| compound | space group | system | method | remark | surface energy σ [J/m2] | observed |
|---|---|---|---|---|---|---|
| Ge | P6₃/mmc | (0001) face, film 5.0 angstroms in thickness | PBEsol | doubtful | 0.36 | Ge (Fd-3m): surface energy 1.06 J/m² ({111} implied) |
| LaAgZnAs₂ | P3m1 | (112̄0) face, film 4.3 angstroms in thickness | PBEsol | - | 0.71 | - |
| NbPt₂ | Immm | (001) face, film 16.9 angstroms in thickness | PBE | doubtful: it includes the strain energy of another functional's geometry | 2.16 | - |
| TiNbSi₄ | Amm2 | (010) face, film 5.3 angstroms in thickness | PBEsol | - | 2.19 | - |
| NiFe | P4/mmm | (110) face, film 5.1 angstroms in thickness | PBEsol | - | 2.68 | - |
| TaNb₂C₃ | I4/mmm | (001) face, film 20.2 angstroms in thickness | r2SCAN | doubtful: it includes the strain energy of another functional's geometry | 1.52 | - |
| Zr₃WRu₂Si₃ | Amm2 | (010) face, film 11.8 angstroms in thickness | PBE | doubtful: it includes the strain energy of another functional's geometry | 2.48 | - |
| YNbO₄ | P2₁ | (001) face, film 10.6 angstroms in thickness | PBE | doubtful: it includes the strain energy of another functional's geometry | 1.72 | - |
| beta-Zr₂N₂S | - | (112̄0) face, film 3.6 angstroms in thickness | PET-OMAD-S (machine-learned potential) | - | 1.47 | - |
| TiIrO₄ | Cmmm | (100) face, film 12.7 angstroms in thickness | PBE | doubtful: it includes the strain energy of another functional's geometry | 1.26 | - |
| VMoPt₄ | C2/m | (100) face, film 8.4 angstroms in thickness | MACE-MPA-0 (machine-learned potential) | - | 2.12 | - |
| TiMoN | I4₁md | (110) face, film 5.9 angstroms in thickness | PBE | doubtful: it includes the strain energy of another functional's geometry | 2.67 | - |
| PdNi | P-6m2 | (11-20) surface, 6.6 Å film | PBEsol | - | 1.94 | - |
| EuAl₂Si₂ | P3̄m1 | (112̄0) face, film 8.4 angstroms in thickness | PBE | - | 0.94 | - |
| GeSi₂N₄ | P2₁/m | (010) face, film 5.9 angstroms in thickness | PBE | doubtful: it includes the strain energy of another functional's geometry | 2.31 | - |
| wurtzite CdSe | P6₃mc | (101̄0) face, film 15.2 angstroms in thickness | MS2 | doubtful: it includes the strain energy of another functional's geometry | 0.30 | - |
| beta-Sn | I41/amd | (100) surface, 17.8 Å film | CHGNet 0.3.0 (machine-learned potential) | - | 0.15 | Sn (I41/amd): mean surface energy 0.68 J/m² (solid at melting point) |
| Au₂O₃ | Fdd2 | (010) face, film 9.6 angstroms in thickness | PBEsol | - | 1.32 | - |
| hcp Ag | P6₃/mmc | (0001) face, film 4.7 angstroms in thickness | PBEsol | - | 0.96 | Ag (Fm-3m): mean surface energy 1.14 J/m² |
| CdIn₄As₄S | R3m | (112̄0) face, film 6.5 angstroms in thickness | r2SCAN+D3(BJ) | doubtful: it includes the strain energy of another functional's geometry | 0.68 | - |
| Al2NP | R3m | (11-20) surface, 5.2 Å film | PBEsol | - | 0.88 | - |
| HgZn2S2Se | Imm2 | (100) surface, 7.9 Å film | PBE+D4 | doubtful: it includes the strain energy of another functional's geometry | 0.48 | - |
| Si3C2Ge | I-4m2 | (100) surface, 6.5 Å film | PBEsol | - | 1.36 | - |
| GeSiO₄ | P2₁/c | (001) face, film 9.4 angstroms in thickness | PBE+D3 | doubtful: it includes the strain energy of another functional's geometry | 1.69 | - |
| C49-TiSi₂ | - | (001) face, film 3.5 angstroms in thickness | PET-OMAD-S (machine-learned potential) | - | 1.88 | - |
| W₃Mo | R3̄m | (0001) face, film 4.6 angstroms in thickness | PET-OMat-S (machine-learned potential) | - | 3.39 | - |
| beta-Sn₃N₄ | P6₃/m | (0001) face, film 6.9 angstroms in thickness | PBE | - | 1.47 | - |
| NiCu₂ | Fm3̄m | (111) face, film 9.5 angstroms in thickness | MEAM (force field) | - | 0.94 | - |
| Ga₂AlN₃ | Imm2 | (010) face, film 18.9 angstroms in thickness | PBE | doubtful: it includes the strain energy of another functional's geometry | 1.78 | - |
| ZrO2 | P42/nmc | (100) surface, 5.4 Å film | PBEsol | - | 1.78 | ZrO2 (tetragonal, P42/nmc): mean surface energy 0.9 J/m² (powder, nanostructure, surface enthalpy, nanocrystalline, area from XRD crystallite size, oxide melt solution calorimetry) |
| LiCuPb | P6₃/mmc | (112̄0) face, film 4.7 angstroms in thickness | PBE | - | 0.60 | - |
| cotunnite-type SrH2 | Pnma | (001) surface, 14.4 Å film | r2SCAN | - | 0.61 | - |